Computed values

Formula, System, Method, Remark, Result
"initially bare Al(110), after adsorbing 13.3 I per nm²", 0.90 nm² cell, r2SCAN+rVV10, "a rebuilt layer, which a real surface needn't reach; from a provisional projection", "ICOHP_avg before modification (unbroken backbonds to Al neighbors, lifted surface Al coordinated to 3 added I) -2.68 eV; avg. ICOHP, intact back bonds to Al (modified surface, lifted surface Al bonded to 3 added I) -4.67 eV"
"HF-adsorbed a-Al2O3 (5.4 HF/nm², initially bare surface)", surface unit cell of 1.11 nm², r2SCAN+rVV10, "a rebuilt layer, which a real surface needn't reach; from a provisional projection; one patch of a glass that a learned potential made; the slab may be too thin", "avg. ICOHP (O–Al back bonds, intact), before modification, surface O binding 1 added H -7.00 eV; mean ICOHP per intact O–Al back bond in the modified surface, surface O carrying 1 added H -5.34 eV"
"RuAl (110) surface, bare before adsorption, with 8.0 × 10¹⁴ Br atoms/cm² adsorbed", surface unit cell of 1.00 nm², r2SCAN+rVV10, from a provisional projection; r2SCAN+rVV10's magnetism here may be an artefact, "avg. ICOHP (Ru–Al back bonds, intact), before modification, surface Ru binding 2 added Br -1.94 eV; mean ICOHP per intact Ru–Al back bond in the modified surface, surface Ru carrying 2 added Br -1.68 eV"
"NiAl (110) surface, bare before adsorption, with 4.3 × 10¹⁴ Br atoms/cm² adsorbed", surface unit cell of 0.92 nm², r2SCAN+rVV10, from a provisional projection, "avg. ICOHP (Ni–Al back bonds, intact), before modification, surface Ni binding 1 added Br -1.56 eV; mean ICOHP per intact Ni–Al back bond in the modified surface, surface Ni carrying 1 added Br -1.44 eV"
"AlN (10-10) surface, bare before adsorption, with 8.6 × 10¹⁴ H atoms/cm² adsorbed", surface unit cell of 0.93 nm², r2SCAN+rVV10, from a provisional projection, "avg. ICOHP (N–Al back bonds, intact), before modification, surface N binding 1 added H -6.81 eV; mean ICOHP per intact N–Al back bond in the modified surface, surface N carrying 1 added H -5.46 eV"